{"compound": "monoclinic ZrO2", "space_group": "P21/c", "system": "C on O's site, charge -1, spin 1/2, on the O site with 4 Zr at a mean 2.21 Å, about C1 symmetry, nucleus: Zr with 6 O at 2.07 to 2.32 Å and 1 C at 2.19 Å, 2.19 Å from the atom with the most spin", "method": "hybrid DFT (HSE06)", "remark": "this charge is never the stable one; the isotropic part lacks core polarization", "b(⁹¹Zr) (axial hf coupling, A∥ = a + 2b) [MHz]": -7.34}